Simulation summary

| Compound | Symmetry | System | Theory | Remark | Result |
|---|---|---|---|---|---|
| Pd2Te3 | R-3m | (10-11) surface, 14.3 Å film | PET-OMat-S (machine-learned potential) | - | γ_surf 0.43 J/m^2 |
| CdKNaS4Sn(100) surface | I-4, #82 | 10.5 Å film | SCAN+rVV10 | - | E_vac − E_VBM 6.24 eV |
| Ba2IrMnO6 | Fm-3m, #225 | neutral Ir vacancy, 40-atom cell | GGA-PBEsol | doubtful: the cells may be in different spin or electronic states, so their differences needn't come from the stated change | density of states within about 0.4 eV of the Fermi energy 0.585 states/eV per atom; degree of spin polarisation around E_F 68.36 %; net spin magnetic moment per cell 5.051 μ_B |
| MnRuIrGe | F-43m | (110) surface, 4.2 Å film | GGA-PBEsol | doubtful | degree of spin polarisation around E_F 51.27 % |
| O8Sr3Ta2 | R-3m, #166 | - | MS2 | - | cell volume per atom 15.8 A^3/atom |
| Ta2MoCo9 | P-3m1 | - | EAM (force field) | - | stiffness matrix element C44 53.94 GPa; ν_VRH 0.355; polycrystalline P-wave velocity 5.011 km s⁻¹; S-wave velocity of the polycrystalline material 2.378 km s⁻¹; elastic-constant Debye temperature T_D 345.3 K |
| Au5CuMg4 | P4/mmm, #123 | Mn at the Mg position (14-fold site), 25% Mn | AM05 | - | density of states within about 0.4 eV of the Fermi energy 0.340 states/eV per atom; degree of spin polarisation around E_F -13.81 %; net spin magnetic moment per cell 4.143 μ_B; largest atomic spin magnetic moment 3.885 μ_B |
| AlGaTi | I41/amd, #141 | neutral Ti antisite on the Ga site, 24-atom cell | DFT-LDA | - | density of states within about 0.4 eV of the Fermi energy 0.540 states/eV per atom |
| Hg8S6SeTe | Pm, #6 | - | Stillinger-Weber (force field) | - | cell volume per atom 26.4 A^3/atom |
| GeSiSn2 | Ama2, #40 | - | r2SCAN meta-GGA | - | enthalpy of formation 0.14 eV atom⁻¹ |
| Cs2BaCd2Te4 | P-1 | I substituting for Te (3-fold site), 1 in 12 | vdW-DF3-opt1 | doubtful: it includes the strain energy of another functional's geometry | substitutional energy 0.11 eV |
| HfInTi2 | P4/mmm, #123 | neutral O in an interstitial position, 32-atom cell, from the pure elements | MACE-MPA-0 (machine-learned potential) | - | E_f -5.58 eV |
| NaPd3Ge2 | Imma | Cd substituting for Pd (site 2 of 2), 1 in 18 | MACE-MPA-0 (machine-learned potential) | - | substitutional energy 1.25 eV |
| TlCdSbBr6 | P312 | (11-20) surface, 3.6 Å film | r²SCAN+rVV10 | - | E_vac − E_VBM 6.59 eV |
| Mo3VS6Se2 | Cm | neutral V-on-Mo antisite (next to 6 S), 24-atom cell | DFT-LDA | - | density of states within about 0.4 eV of the Fermi energy 0.411 states/eV per atom; net spin magnetic moment per cell 0.000 μ_B; largest atomic spin magnetic moment 0.000 μ_B |
| AuBaInZn | R3m, #160 | neutral Zn antisite on the Au site, 32-atom cell | r2SCAN meta-GGA | - | density of states within about 0.4 eV of the Fermi energy 0.621 states/eV per atom |
| BaClNSr(11-20) surface | R3m, #160 | 11.8 Å film | HSE06 hybrid DFT | - | γ_surf 0.55 J/m^2 |
| O12Sc6Ta(10-11) surface | R-3, #148 | 11.8 Å film | GAM | - | calculated E_gap 0.00 eV |
| BeAg2SnSe4 | I-42m | Zn substituting for Be, 1 in 4 | GGA-PBEsol | - | density of states within about 0.4 eV of the Fermi energy 0.190 states/eV per atom |
| Se5Zr | Cmcm, #63 | - | r²SCAN+D3(BJ)-ATM+SOC | - | cell volume per atom 26.5 A^3/atom |
| VMoSi | P-62m | (10-10) surface, 23.0 Å film | PET-OMat-S (machine-learned potential) | - | γ_surf 2.40 J/m^2 |
| NaNiO2(010) surface | Pmmn, #59 | 9.0 Å film | HSE06 hybrid DFT | - | E_vac − E_VBM 5.16 eV |
| CaIn2Pt4Y | P-6m2, #187 | neutral In antisite on the Y site, 32-atom cell, from the pure elements | r²SCAN+SOC | doubtful: it includes the strain energy of another functional's geometry | E_f 2.42 eV |
| BaI4(100) surface | P-1, #2 | 5.7 Å film | r2SCAN meta-GGA | - | mean NN distance 3.084 Å; film thickness measured between the outermost atomic centers 4.649 Å; shortest interatomic distance 2.869 Å |
| AsPdZr | P31m, #157 | neutral As antisite on the Pd site, 27-atom cell, from the pure elements | HSE06 hybrid DFT | doubtful: it includes the strain energy of another functional's geometry | E_f 1.62 eV |
| Au2Ag3 | C2/m | - | optB88-vdW | - | density of states within about 0.4 eV of the Fermi energy 0.249 states/eV per atom |
| Ba2Au3CuAs4 | C222 | Li substituting for Au (5-fold site), 1 in 9 | HSE06 hybrid DFT | - | substitutional energy -0.55 eV |
| Mo3Ti | P21/m, #11 | - | r2SCAN meta-GGA | - | density of states within about 0.2 eV of the Fermi energy 0.621 states/eV per atom |
| AuBaBiPtSb(010) surface | P21/m, #11 | 9.6 Å film | r²SCAN+SOC | - | calculated E_gap 0.00 eV |
| In6PtSr2(10-10) surface | P-3m1, #164 | 17.1 Å film | HSEsol | - | workfunction 3.15 eV |
| In2SSn | I-42d, #122 | - | r2SCAN meta-GGA | - | lattice parameter along the a axis 6.240 Å; unit-cell edge length c 12.77 Å |
| alpha-CNb2 | Pnma, #62 | - | r2SCAN meta-GGA | - | density of states within about 0.4 eV of the Fermi energy 0.366 states/eV per atom; Hill-averaged shear modulus G_H 127.9 GPa; E_Hill 325.4 GPa; ν_VRH 0.272; polycrystalline P-wave velocity 7.245 km s⁻¹; S-wave velocity of the polycrystalline material 4.055 km s⁻¹ |